Computed values

GaMg2Ni (P63/mmc)
functional: r2SCAN
absorptive part of the interband relative permittivity at 3 eV: 21
absorptive part of the interband relative permittivity at 5 eV: 5.8

BiRhTe (Pmn21)
functional: r2SCAN
absorptive part of the interband relative permittivity at 0.5 eV: 3.4
absorptive part of the interband relative permittivity at 0.75 eV: 9.0
absorptive part of the interband relative permittivity at 1 eV: 14
absorptive part of the interband relative permittivity at 1.25 eV: 23
absorptive part of the interband relative permittivity at 1.5 eV: 27
absorptive part of the interband relative permittivity at 2 eV: 28

Ir2MoV (P4/mmm)
functional: r2SCAN
absorptive part of the interband relative permittivity at 3 eV: 27
absorptive part of the interband relative permittivity at 5 eV: 12

LaRu2Sn2Y (Cm)
functional: r2SCAN
absorptive part of the interband relative permittivity at 3 eV: 14
absorptive part of the interband relative permittivity at 5 eV: 9.6

InRb2Sb2 (C2/m)
functional: r²SCAN+rVV10
absorptive part of the interband relative permittivity at 3 eV: 9.3
absorptive part of the interband relative permittivity at 5 eV: 5.5

AuLa5Te4 (I4/m)
functional: r²SCAN+rVV10
absorptive part of the interband relative permittivity at 0.5 eV: 42
absorptive part of the interband relative permittivity at 0.75 eV: 41
absorptive part of the interband relative permittivity at 1 eV: 28
absorptive part of the interband relative permittivity at 1.25 eV: 14
absorptive part of the interband relative permittivity at 1.5 eV: 8.7
absorptive part of the interband relative permittivity at 2 eV: 3.7

Ag2Zn (C2/c)
functional: r2SCAN
absorptive part of the interband relative permittivity at 0.5 eV: 42
absorptive part of the interband relative permittivity at 0.75 eV: 47
absorptive part of the interband relative permittivity at 1 eV: 41
absorptive part of the interband relative permittivity at 1.25 eV: 27
absorptive part of the interband relative permittivity at 1.5 eV: 18
absorptive part of the interband relative permittivity at 2 eV: 5.6

CaSn2Zn2 (P4/nmm)
functional: r2SCAN
absorptive part of the interband relative permittivity at 3 eV: 23
absorptive part of the interband relative permittivity at 5 eV: 4.9

Au3Ca2Ge4Pt (P-4m2)
functional: r2SCAN
absorptive part of the interband relative permittivity at 0.5 eV: 83
absorptive part of the interband relative permittivity at 0.75 eV: 45
absorptive part of the interband relative permittivity at 1 eV: 33
absorptive part of the interband relative permittivity at 1.25 eV: 19
absorptive part of the interband relative permittivity at 1.5 eV: 14
absorptive part of the interband relative permittivity at 2 eV: 9.6

SrIrGa4 (Pmma)
functional: r2SCAN
absorptive part of the interband relative permittivity at 0.5 eV: 23
absorptive part of the interband relative permittivity at 0.75 eV: 13
absorptive part of the interband relative permittivity at 1 eV: 16
absorptive part of the interband relative permittivity at 1.25 eV: 16
absorptive part of the interband relative permittivity at 1.5 eV: 19
absorptive part of the interband relative permittivity at 2 eV: 28

AuHfN (Pmmn)
functional: r2SCAN
absorptive part of the interband relative permittivity at 3 eV: 7.6
absorptive part of the interband relative permittivity at 5 eV: 7.9

BiSr (C2/m)
functional: r²SCAN+rVV10
absorptive part of the interband relative permittivity at 3 eV: 11
absorptive part of the interband relative permittivity at 5 eV: 7.1